Simulation summary

Task: estimate the DD-PBE0 on HSE06 geometries result for the (In(Si) + Feᵢ) complex in Si (charge +1, spin 2, about Cs symmetry, nucleus: Si with 4 Si at 2.34 to 2.35 Å, 4.83 Å from the atom with the most spin) (remark: the isotropic part lacks core polarization).
Answer: isotropic part of the ²⁹Si hyperfine tensor -1.54 MHz and ²⁹Si anisotropic HFCC A_aniso (A∥ = A_iso + 2A_aniso) -1.35 MHz